First-principles data

Compound, System, Method, Remark, Solute-induced increase in specific grain boundary resistance [fΩ m²], Area-normalized resistance [fΩ m²], Average reflection probability R [%], Areal Landauer conductance [×10¹⁵ S/m²]
Si at the Σ3 (110) twist grain boundary in bcc W, "substituting for W, 2.35 solute atoms per nm²", PBEsol+SOC + Landauer transport, the same calculation in r2SCAN missed its lab check on pure metals' clean boundaries; the functionals differ widely on the added resistance; may not be converged, 0.050, 1.70, 56.0, 0.3300